Computed values

We ran r2SCAN meta-GGA on interstitial-type O defect near the boundary of non-crystalline HfO2 on non-crystalline Al2O3 (4.4 Å into the amorphous HfO2 from interface 2, bonded to 1 Hf + 2 O at charge +2, bonded to 3 Hf at charge -2) (remark: one site in one model; shallow levels aren't counted) and found that its equilibrium trap charge state with E_F at E_v of a-HfO2 is 0.00 e and its q at E_F = E_CBM of amorphous HfO2 is -2 e.

When interstitial-type H defect near the boundary of non-crystalline HfO2 on non-crystalline SiO2 (0.1 Å into the amorphous HfO2 from interface 1, bonded to 1 O at charge +1, bonded to 1 Si at charge -1) is calculated with TASK (remark: one site in one model; shallow levels aren't counted; includes a wider rearrangement of the stack), the equilibrium trap charge state with E_F at E_v of a-HfO2 is 1 e and the q at E_F = E_CBM of amorphous HfO2 is -1 e.